{"compound": "intermetallic Y6Au5", "space_group": "Immm, orthorhombic", "method": "DFT-r2SCAN", "calculated bandgap energy [eV]": 0.00}
{"compound": "Sm3GaO6 (samarium gallium oxide)", "space_group": "Cmc21, orthorhombic", "method": "DFT-r2SCAN", "electron m* (∥ a) [mₑ]": 0.47, "me* along c [mₑ]": 0.49, "electron effective mass along b [mₑ]": 0.50}
{"compound": "ZrMn6Ga6", "space_group": "Imm2", "method": "DFT-r2SCAN", "average net Bader charge per Zr atom [e]": 1.50, "average net Bader charge per Mn atom [e]": 0.15, "average net Bader charge per Ga atom [e]": -0.40}
{"compound": "intermetallic CaScPt", "space_group": "P4/nmm, tetragonal", "method": "DFT-r2SCAN", "modulus of rigidity (G) [GPa]": 13.9, "E-modulus [GPa]": 38.7, "Poisson's ratio σ": 0.39, "density [g/cm³]": 6.30, "hydrostatic bulk modulus [GPa]": 59.1, "universal elastic anisotropy index": 0.16}
{"compound": "Co2FePaO6 (cobalt iron protactinium oxide)", "space_group": "R3, rhombohedral", "method": "r²SCAN+U", "site-projected magnetic moment of Fe [μ_B]": 4.00, "site-projected magnetic moment of Pa [μ_B]": 0.06}
{"compound": "GdPaRh2", "space_group": "P21/m", "method": "DFT-r2SCAN", "average net Bader charge per Gd atom [e]": 1.44, "average net Bader charge per Pa atom [e]": 1.42, "average net Bader charge per Rh atom [e]": -1.43}
{"compound": "alpha-B2O3", "space_group": "P3121, trigonal", "method": "DFT-r2SCAN", "electron effective mass for density of states calculations [mₑ]": 3.2, "NC (300 K) [cm⁻³]": 1.4e+20, "E_CB2 − E_CB1 [eV]": 0.00, "hole effective mass [mₑ]": 9.1, "mh* (DOS) [mₑ]": 24, "valence band effective density of states Nv at 300 K [cm⁻³]": 3e+21}
{"compound": "Li3Sr2USe6 (lithium strontium uranium selenide)", "space_group": "C2/m, monoclinic", "method": "r²SCAN+rVV10", "distance to the convex hull [meV/atom]": 20, "atomization energy per atom [eV atom⁻¹]": 4.30, "density [g/cm³]": 4.97, "spin-orbit-corrected formation energy per atom [eV atom⁻¹]": -1.724}
{"compound": "Cs2PaUS6 (cesium protactinium uranium sulfide)", "space_group": "Fm-3m, cubic", "method": "r²SCAN+rVV10", "formation energy per atom [eV atom⁻¹]": -1.76}
{"compound": "intermetallic SrAu10In2", "space_group": "Fmmm, orthorhombic", "method": "DFT-r2SCAN", "absorptive part of the interband relative permittivity at 3 eV": 6.7, "absorptive part of the interband relative permittivity at 5 eV": 4.6}
{"compound": "Au2InAlSe4 (gold indium aluminum selenide)", "space_group": "I-4, tetragonal", "method": "r²SCAN+rVV10", "volume per atom [A^3/atom]": 25.5}
{"compound": "K2SrV4O12", "space_group": "P4/nbm", "method": "DFT-r2SCAN", "bulk elastic modulus [GPa]": 43}
{"compound": "SbSCl9", "space_group": "R-3m, rhombohedral", "method": "r²SCAN+rVV10 shifted to the HSE06 gap", "n∞": 1.93, "high-frequency dielectric constant": 3.73, "refractive index at a wavelength of 589 nm": 2.00, "static electronic birefringence": 0.072, "589 nm birefringence": 0.079, "Abbe's number": 17}
{"compound": "intermetallic Ba3Ag3Al", "space_group": "C2/m, monoclinic", "method": "DFT-r2SCAN", "n(Ba 5p) per atom summed over filled states": 6.0, "band center ε_5p − EF of occupied Ba states [eV]": -14.39, "n(Ag 4d) per atom summed over filled states": 9.9, "band center ε_4d − EF of occupied Ag states [eV]": -5.03, "n(Al 3p) per atom summed over filled states": 2.9, "band center ε_3p − EF of occupied Al states [eV]": -1.89}
{"compound": "KTcF8", "space_group": "P4/nmm", "method": "DFT-r2SCAN", "minimum Tc–F interatomic distance [Å]": 1.89, "minimum K–F interatomic distance [Å]": 2.86}
{"compound": "intermetallic NbFeAl2", "space_group": "P4/mmm, tetragonal", "method": "DFT-r2SCAN", "principal EFG component Vzz at the Al site [×10²¹ V/m²]": -0.74, "asymmetry parameter of the electric field gradient at Al": 0.00, "Al NQCC (absolute value) [MHz]": 2.62, "highest nuclear quadrupole resonance frequency of aluminum [MHz]": 0.787}
{"compound": "Pd2MnIn", "space_group": "P4/mmm", "method": "DFT-r2SCAN", "principal EFG component Vzz at the Pd site [×10²¹ V/m²]": 1.08, "asymmetry parameter of the electric field gradient at Pd": 0.08, "Pd NQCC (absolute value) [MHz]": 17.2, "highest nuclear quadrupole resonance frequency of palladium [MHz]": 5.14, "principal EFG component Vzz at the Mn site [×10²¹ V/m²]": 0.51, "asymmetry parameter of the electric field gradient at Mn": 0.00}
{"compound": "ErFeC2", "space_group": "Amm2", "method": "DFT-r2SCAN", "Er 5d projected DOS at the Fermi level (states/eV per Er atom)": 0.29, "Fe 3d projected DOS at the Fermi level (states/eV per Fe atom)": 0.93, "C 2p projected DOS at the Fermi level (states/eV per C atom)": 0.13}
{"compound": "intermetallic YSc2Al", "space_group": "P4/mmm, tetragonal", "method": "DFT-r2SCAN", "ρ × λ (worst axis) [×10⁻¹⁶ Ω m²]": 23.0, "transport spin polarisation [%]": -1}
{"compound": "SrPt2P", "space_group": "P6222", "method": "DFT-r2SCAN", "real part of the dielectric function at 633 nm": 4.6, "imaginary permittivity ε″ at 633 nm": 19}
{"compound": "Zn2Sn3O8", "space_group": "P63mc", "method": "r²SCAN shifted to the HSE06 gap", "no(589 nm)": 1.99, "refractive index for 589 nm light polarised parallel to the c-axis": 1.91}
{"compound": "Cr2Al", "space_group": "I4/mmm", "method": "DFT-r2SCAN", "modulus of rigidity (G) [GPa]": 119, "E-modulus [GPa]": 268, "Poisson's ratio σ": 0.12, "density [g/cm³]": 5.42, "hydrostatic bulk modulus [GPa]": 118, "universal elastic anisotropy index": 0.31, "measured": "density = 5.633 g/cm³ (X-ray)"}
{"compound": "Ti2Mn2Fe2GaAl", "space_group": "P-4m2", "method": "DFT-r2SCAN", "calculated bandgap energy [eV]": 0.00}
{"compound": "Ba3PbF8 (barium lead fluoride)", "space_group": "I4/mmm, tetragonal", "method": "DFT-r2SCAN", "formation energy per atom [eV atom⁻¹]": -3.77}